At the r2SCAN+rVV10 level, BiAsTeSe2 (R3m) shows a density of 6.81 g/cm³, an energy above competing phases of 10 meV/atom and a cohesive energy of 2.94 eV/atom.